Cd3Hg2ZnTe6 (P3m1), +0.8% biaxial strain in the (0001) plane by DFT (PBEsol) => strain energy 0.901 meV atom⁻¹, ⟨σ∥⟩ (tension positive) 0.603 GPa
TaW3 (Immm, No. 71), (100) plane strained biaxially by -1.5% by PET-OMAD-S (machine-learned potential) => strain energy 9.016 meV atom⁻¹, ⟨σ∥⟩ (tension positive) -6.112 GPa
N-niobium pentoxide (C2/m, No. 12), (001) plane strained biaxially by -1.2% by r2SCAN+D3(BJ)-ATM => strain energy 5.072 meV atom⁻¹, ⟨σ∥⟩ (tension positive) -4.766 GPa
Pd3Ag2 (P4/mmm, No. 123), biaxially strained by +2% in the (001) plane, cell otherwise fixed by PET-OMat-S (machine-learned potential) => strain energy 10.17 meV atom⁻¹, ⟨σ∥⟩ (tension positive) 4.768 GPa
CsCuF6 (R-3, No. 148), biaxially strained by +1.5% in the (10-10) plane, cell otherwise fixed by PET-OMAD-S (machine-learned potential) => strain energy 0.776 meV atom⁻¹, ⟨σ∥⟩ (tension positive) 0.476 GPa
WMoRu5Ag (Amm2, No. 38), (001) plane strained biaxially by +2.4% by DFT (PBEsol) => strain energy 26.12 meV atom⁻¹, ⟨σ∥⟩ (tension positive) 12.15 GPa
ordered In0.4Ga0.6P (Imm2, No. 44), (100) plane strained biaxially by +0.8% by MACE-MPA-0 (machine-learned potential) => strain energy 1.342 meV atom⁻¹, ⟨σ∥⟩ (tension positive) 1.154 GPa
RbCdSbCl6 (P312, No. 149), (0001) plane strained biaxially by -1.2% by DFT (PBEsol) => strain energy 0.855 meV atom⁻¹, ⟨σ∥⟩ (tension positive) -0.328 GPa
Hf6RhPb2 (P-62m, No. 189), uniaxially strained by +1% along [0001] by DFT (PBEsol) (remark: doubtful) => strain energy 0.680 meV atom⁻¹
Sb4Se3 (R-3m, No. 166), (0001) plane strained biaxially by +3% by PET-OMAD-S+D3(BJ) (machine-learned potential) => strain energy 5.812 meV atom⁻¹, ⟨σ∥⟩ (tension positive) 1.238 GPa
delta-Pd2Al3 (P-3m1, No. 164), [0001]–[11-20] shear strain: +2.25% by MACE-MPA-0 (machine-learned potential) => strain energy 1.522 meV atom⁻¹, shearing stress (τ) 1.337 GPa
Ag5Au2 (I4/mmm), +2% biaxial strain in the (100) plane by EAM (force field) => strain energy 6.330 meV atom⁻¹, ⟨σ∥⟩ (tension positive) 2.896 GPa
Hg3Zn3S4Se2 (P3m1, No. 156), uniaxially strained by -0.75% along [11-20] by Stillinger-Weber (force field) => strain energy 0.301 meV atom⁻¹, uniaxial normal stress (compression negative) -0.557 GPa
CsNaBi2Ti4O12 (Amm2, No. 38), biaxially strained by -1.5% in the (001) plane, cell otherwise fixed by DFT (r2SCAN) => strain energy 5.331 meV atom⁻¹, ⟨σ∥⟩ (tension positive) -3.781 GPa
LaAg2O4 (I4_1/a, No. 88), biaxially strained by +1.5% in the (001) plane, cell otherwise fixed by DFT (PBEsol) => strain energy 4.306 meV atom⁻¹, ⟨σ∥⟩ (tension positive) 3.701 GPa
OsRuRh8 (P2/m, No. 10), (100) plane strained biaxially by -3% by PET-OMAD-S (machine-learned potential) => strain energy 53.95 meV atom⁻¹, ⟨σ∥⟩ (tension positive) -23.13 GPa